First-principles data

PET-OMat-S (machine-learned potential) run on Au2 Ir3 (R-3m) finished: V/N = 16 Å3/atom
rVV10 run on C28H20N2O2S2 (P21/c), at 0.5 GPa finished: computed minimum vertical band gap = 1.250 eV
r2SCAN+rVV10 run on NbMo2PtSe8 (P2/m) finished: formation enthalpy = -0.5 eV per atom
vdW-DF run on gallium(II) sulfide (R-3m), (10-10) biaxial strain, ε = +2% finished: me* = 0.21 m_0
HSE06 run on Be3HgS4 (P-43m) finished: computed minimum vertical band gap = 3.435 eV
PBEsol run on As1 Au3 Ba1 Pb4 Sr1 (Pmm2) finished: formation enthalpy = -0.4 eV per atom
SCAN run on MoRu2Zn (Fm-3m) finished: electronic DOS in a window of about ±0.2 eV centered on the Fermi energy = 0.175 states/eV per atom, mean Fermi speed = 4.698 10⁵ m/s
PBEsol+D3(BJ) run on SnH3Br (Cmc21) finished: formation enthalpy = -0.2 eV per atom
WC run on NiAgPd2Sn2 (P3m1) finished: electronic DOS in a window of about ±0.2 eV centered on the Fermi energy = 0.332 states/eV per atom
PBEsol run on Au3 Cu1 Ir4 Ni2 Pt6 (P1) finished: V/N = 14 Å3/atom
PBEsol run on dinickel nitride (Pbcn) finished: electronic DOS in a window of about ±0.4 eV centered on the Fermi energy = 0.909 states/eV per atom, GH = 35.91 GPa, aggregate Young's modulus Y (VRH) = 102.6 GPa, Poisson's ratio (Voigt–Reuss–Hill average) = 0.428, speed of sound (longitudinal, polycrystalline) = 6.030 km s⁻¹, S-wave velocity of the polycrystalline material = 2.136 km s⁻¹
r2SCAN run on HfRuRhIn (P-43m) finished: V/N = 17 Å3/atom